Simulation summary

crystal; system; theory; remark; oxygen-17 quadrupolar coupling C_Q [MHz]
InGaZnO4 in the amorphous phase; "O atom (bonded to 1 Ga and 3 Zn; 2.71 Å from the defect) at an O vacancy (charge +2; the missing O was bonded to 2 Ga and 1 Zn; nearest metals Zn at 1.8 Å, Ga at 2.2 Å, Ga at 2.3 Å, Zn at 2.9 Å and Zn at 3.4 Å)"; LAK on r²SCAN geometries; "such values missed their lab check; a learned potential made the glass"; -1.46